Computed values

## incorporated water (one molecule, as H2O or two hydroxyls) in amorphous In-Ga-Zn-O with [In]:[Ga]:[Zn] = 1:3:2, at a site beside a void where it rests at charge 0 as two hydroxyls, with O bonded to Ga at 1.94 Å, In at 2.32 Å, and O bonded to Ga at 1.89 Å, In at 2.17 Å, Fermi level at the conduction band minimum, against water vapour
DD-PBE0 results
remark: a learned potential made the glass; not checked against measurements, and a related check on crystals missed; without dispersion; one site in one model
formation energy at charge 0: -0.50 eV